First-principles data

We ran HSE06 hybrid DFT on interstitial H near the interface of SiO2 on the polar faces of GaN (4.8 Å into the GaN from interface 2, the N face, (000-1), of GaN against SiO2, bonded to 1 N at charge +1, bonded to 3 Ga at charge -1) (remark: one site in one model; one charge is only metastable; this method missed its lab check) and found that its Fermi level position above the GaN VBM where the stable charge state changes between +1 and 0 is 3.69 eV, its E$_{c}$ − E(+1/0), GaN is -0.48 eV, its ε(+1/0) − E$_{VBM}$, a-SiO$_{2}$ is 4.76 eV and its thermodynamic transition level (+1/0), energy below the conduction band minimum of amorphous SiO$_{2}$ is 2.71 eV.